Calculated properties

When CrRh (space group Pmma, no. 51) is calculated with r2SCAN+SOC, the DOS within ~0.2 eV of E_F is 1.018 states/eV per atom.
When TiRu2Al5 (space group Pmmm) is calculated with LDA, the calculated electronic band gap is 0.00 eV.
When La2AsSe (space group C2/c, no. 15) is calculated with LDA (remark: doubtful: it includes the strain energy of another functional's geometry), the E_form is -1.82 eV per atom.
When AlB6As7 (space group R3, no. 146) is calculated with HSE06+BSE, the refractive index n at 589 nm with electron-hole interaction is 3.442.
We ran LDA on Ti3VC2P2 (space group P-3m1, no. 164) (remark: doubtful: it includes the strain energy of another functional's geometry) and found that its energy relative to the P3m1 ordering is -0.507 meV atom⁻¹.
When Ta4Se3S5 (space group Cm, no. 8) (ordered Cm structure with 58% unlike-atom pairs) is calculated with TM, the calculated electronic band gap is 0.00 eV.
When Co5Al6 (space group Immm, no. 71) is calculated with GGA-PBEsol, the DOS within ~0.4 eV of E_F is 0.461 states/eV per atom, the G_VRH is 107.5 GPa, the Hill Young's modulus E_H is 266.5 GPa, the Poisson's ratio (Voigt–Reuss–Hill average) is 0.240, the v_L (polycrystal) is 7.429 km/s and the transverse elastic wave velocity in the polycrystal is 4.345 km/s.
When wurtzite MgSe (space group P63mc) (-0.75% uniaxial strain along [11-20]) is calculated with r²SCAN, the V/N is 26.1 Å³ per atom.
When Hf2InO (space group P63/mmc, no. 194) is calculated with mBEEF, the DOS within ~0.2 eV of E_F is 0.549 states/eV per atom.
We ran HSE on barium orthotitanate (space group I4/mmm, no. 139) and found that its mass per unit volume is 6.050 g/cm3, its mean nearest-neighbour (NN) spacing is 2.202 Å, its lattice constant a is 3.993 Å, its unit-cell edge length c is 13.31 Å and its d_avg (Ba site to first-shell neighbours) is 2.771 Å. As measured, Ba2TiO4 (P21/c) has a density of 5.3 g/cm³ (pycnometric).
When MoTiCSi (space group R3m, no. 160) (external pressure of 3 GPa) is calculated with vdW-DF-cx, the DOS within ~0.2 eV of E_F is 0.775 states/eV per atom and the mean Fermi velocity ⟨v_F⟩ is 3.415 10⁵ m/s.
We ran r²SCAN on TiPdGe (space group Pnma, no. 62) and found that its E_form is -0.75 eV per atom.
When Mg6Si2NF (space group Fm-3m, no. 225) is calculated with PET-MAD-S 1.6 (machine-learned potential), the v_L (polycrystal) is 7.600 km/s, the transverse elastic wave velocity in the polycrystal is 4.478 km/s and the Debye temperature Θ_D from the average sound velocity is 595.5 K.
We ran r²SCAN on Ru2NiGeSi2 (space group P4/mmm, no. 123) and found that its lattice constant a is 2.958 Å, its unit-cell edge length c is 8.464 Å, its mass per unit volume is 8.737 g/cm3 and its mean nearest-neighbour (NN) spacing is 2.498 Å.
We ran r2SCAN+rVV10 on WPtS3Se (space group Pm) and found that its V/N is 19.9 Å³ per atom.
When LaAg2SbO2Se2 (space group P4mm, no. 99) is calculated with GGA-PBEsol, the V/N is 18.4 Å³ per atom.